When interstitial C (charge +2; 6.8 Å into the 4H-SiC from the interface at the Si face (0001) of 4H-SiC; nearest its centre are C at 0.0 Å, C at 1.3 Å and Si at 1.9 Å) in a stack of SiO2 on the {0001} faces of 4H-SiC is calculated with PBEsol on HSE06 geometries (remark: atoms' shifts narrowly missed their lab check; one small model of the interface), the initial-state C 1s binding-energy shift caused by the defect (one atom 3.1 Å from the defect's centre, the lower in value of 2 sorts there) is 0.88 eV, the initial-state C 1s binding-energy shift caused by the defect (mean over 2 atoms 3.1 Å from the defect's centre, the higher in value of 2 sorts there) is 0.95 eV, the initial-state Si 2p binding-energy shift caused by the defect (mean over 2 atoms 3.1 Å from the defect's centre) is 0.71 eV, the initial-state C 1s binding-energy shift caused by the defect (one atom 3.2 Å from the defect's centre) is 1.04 eV and the initial-state Si 2p binding-energy shift caused by the defect (one atom 3.5 Å from the defect's centre) is 0.70 eV.